DFT results

PBEsol gives the (110) surface of Ag1 In1 Li1 Pd1 (space group F-43m, No. 216) (d_slab = 6.8 Å) a nearest-neighbor distance averaged over all atoms of 2.703 Å, a z_max − z_min of the slab's atomic positions of 4.988 Å and a smallest interatomic separation of 2.674 Å.
revPBE+D3(BJ) predicts that the (100) surface of β-InGaO3 (d_slab = 12.9 Å) has a conduction band minimum below the vacuum level of 4.94 eV.
LDA predicts that the (001) surface of Ag1 Cu2 Sn1 (space group Cmcm, No. 63) (d_slab = 6.6 Å) (remark: doubtful) has a near-Fermi-level density of states (DOS, window half-width ≈ 0.2 eV) of 0.373 states/eV per atom.
LDA gives a nanosheet of S6 Sn2 V1 (space group C2/m, No. 12) (2-layer stack) a near-Fermi-level density of states (DOS, window half-width ≈ 0.2 eV) of 0.300 states/eV per atom, a spin polarisation of the electronic states near the Fermi level of 65.58 % and a largest local magnetic moment (spin contribution) of 1.123 Bohr magnetons.
PBEsol gives Al1 Ga2 In2 P5 (space group Cm, No. 8) a cell length a of 13.18 Å, a lattice parameter b of 3.966 Å, a c-axis length of 9.725 Å, a density of 4.135 g/cm³, a nearest-neighbor distance averaged over all atoms of 2.390 Å and a β (conventional cell) of 119.5 °.
PBE gives Al2 As1 P1 (space group R3m, No. 160) (remark: doubtful: it includes the strain energy of another functional's geometry) a formation energy from the elements of -0.58 eV/atom.
PBEsol predicts that As incorporated on the Se sublattice (As_Se) in Pt1 Se1 Te1 (space group P3m1, No. 156) (1 in every 9 substituted) has a cell length a of 3.912 Å, a c-axis length of 4.923 Å, a mean distance between the dopant and its 3 nearest neighbours of 2.561 Å and a relative variation of the volume per atom of -0.664 %.
PET-MAD-S 1.6+D3(BJ) (machine-learned potential) gives In4SeS3 (space group Pm) a formation energy from the elements of -0.73 eV/atom.
r2SCAN predicts that Nb incorporated on the Ta sublattice (Nb_Ta) in hexagonal Laves phase TaFe2 (1 in every 12 substituted) has a near-Fermi-level density of states (DOS, window half-width ≈ 0.4 eV) of 0.905 states/eV per atom, a spin polarisation of the electronic states near the Fermi level of 19.43 %, a M_tot per cell of 48.85 Bohr magnetons and a largest local magnetic moment (spin contribution) of 2.433 Bohr magnetons.
HSE06@PBE predicts that C1 Ca1 O3 (space group Pnma, No. 62) has a calculated energy band gap of 7.01 eV.
vdW-DF-C09 predicts that the (001) surface of FeTi2S4 (space group C2/m) (15.2 Å film) has a near-Fermi-level density of states (DOS, window half-width ≈ 0.2 eV) of 0.490 states/eV per atom.
r2SCAN predicts that the neutral Pb vacancy (V_Pb) in clausthalite (PbSe) (supercell of 32 atoms, under lead-rich conditions) (remark: doubtful: it includes the strain energy of another functional's geometry) has a defect formation enthalpy ΔHf of 2.68 eV.